DFT results

[r2SCAN] cubic Sc-Hf-Co-Ni compound ScHfCoNi [F-43m], +1.12% shear strain between [001] and [110]: calculated Eg = 0.00 eV
[PBEsol+D3] SnSbTe3 [R-3]: calculated Eg = 0.00 eV
[PET-MAD-S 1.6 (machine-learned potential)] Nb10Ga7 [P-31m]: Hill-averaged shear modulus GH = 78.13 GPa, isotropic Young's modulus in the Voigt–Reuss–Hill (VRH) scheme = 199.1 GPa, second-order elastic constant C11 = 276.5 GPa, second-order elastic constant C12 = 103.0 GPa, second-order elastic constant C13 = 75.62 GPa, second-order elastic constant C33 = 262.2 GPa
[optPBE-vdW] CuMoSe4 [P-1], P-1 order with 0% unlike pairs: electronic DOS in a window of about ±0.4 eV centered on the Fermi energy = 0.536 states/eV per atom